Simulation summary

pentavanadium trisilicide (P63/mcm), point defect W_V (8-fold site), on 1 of 20 sublattice sites | DFT-r2SCAN (remark: doubtful) | net spin magnetic moment per cell: 8.098 Bohr magnetons
GaSe, Pb substituting for Ga in a sheet, under +2% of biaxial strain in its plane, 1 in 18 | DFT-HSE06 (remark: doubtful) | net spin magnetic moment per cell: 1 Bohr magnetons
Ruddlesden–Popper Ti2Sr3O7 (I4/mmm), point defect Y_Sr (12-fold site), on 1 of 6 sublattice sites | DFT-PBEsol (remark: doubtful: the moment doesn't fit the electron count, so bands are partly filled on this k-mesh) | net spin magnetic moment per cell: 0.708 Bohr magnetons | largest on-site spin moment: 0.156 Bohr magnetons
NbSbO5 (Cc), neutral Nb vacancy, 28-atom cell | BLYP | net spin magnetic moment per cell: 5 Bohr magnetons | largest on-site spin moment: 1.466 Bohr magnetons
barium titanate (Pmm2), point defect C_O (site 1 of 3), 16.7% C-doped, under +1.5% (100) epitaxial strain | DFT-PBEsol (remark: doubtful: the moment doesn't fit the electron count, so bands are partly filled on this k-mesh) | net spin magnetic moment per cell: 1.701 Bohr magnetons | largest on-site spin moment: 0.615 Bohr magnetons
PbCa3F8 (Cmmm), point defect S_F (next to 3 Ca, 6 F and 1 Pb), on 1 of 16 sublattice sites | DFT-PBE | net spin magnetic moment per cell: 1 Bohr magnetons | largest on-site spin moment: 0.428 Bohr magnetons
Ga3AlP4 (P-4m2), neutral P-on-Ga antisite (site 2 of 2), 32-atom cell | DFT-r2SCAN (remark: doubtful) | net spin magnetic moment per cell: 0.222 Bohr magnetons | largest on-site spin moment: 0.029 Bohr magnetons
calcite-type cobalt carbonate, point defect Cu_Co, on 1 of 8 sublattice sites | SCAN (remark: doubtful: the moment doesn't fit the electron count, so bands are partly filled on this k-mesh) | net spin magnetic moment per cell: 3.006 Bohr magnetons | largest on-site spin moment: 2.717 Bohr magnetons